Simulation summary

With r2SCAN, we obtain for Al on La's site next to interstitial H in hexagonal La2O3 [P-3m1] (charge -1) (remark: such values missed their lab check, which had only other elements) a La 3d binding energy shift relative to defect-free bulk in the initial-state approximation (single atom 2.0 Å from the defect centre) of 0.02 eV, an initial-state La 3d core-level binding-energy shift relative to the perfect crystal, averaged over 2 atoms 2.5 Å from the defect center of 0.13 eV, a La 3d binding energy shift relative to defect-free bulk in the initial-state approximation (single atom 4.4 Å from the defect centre) of 0.09 eV, an initial-state La 3d core-level binding-energy shift relative to the perfect crystal, averaged over 2 atoms 4.5 Å from the defect center of -0.19 eV, a La 3d binding energy shift relative to defect-free bulk in the initial-state approximation (single atom 4.7 Å from the defect centre) of 0.11 eV and a La 3d binding energy shift relative to defect-free bulk in the initial-state approximation (single atom 6.3 Å from the defect centre) of -0.15 eV.

With r2SCAN, we obtain for a pair made of Al-site Mg and the H interstitial in rhombohedral AlLaO$_{3}$ (charge state -2) (remark: such values missed their lab check, which had only other elements) an initial-state La 3d core-level binding-energy shift relative to the perfect crystal, averaged over 2 atoms 2.5 Å from the defect center of -0.82 eV, an Al 2p binding energy shift relative to defect-free bulk in the initial-state approximation (single atom 3.1 Å from the defect centre) of -0.34 eV, an Al 2p binding energy shift relative to defect-free bulk in the initial-state approximation (single atom 3.2 Å from the defect centre) of -0.35 eV, an initial-state La 3d core-level binding-energy shift relative to the perfect crystal, averaged over 2 atoms 3.5 Å from the defect center of -0.61 eV and an Al 2p binding energy shift relative to defect-free bulk in the initial-state approximation (single atom 4.2 Å from the defect centre) of -0.08 eV.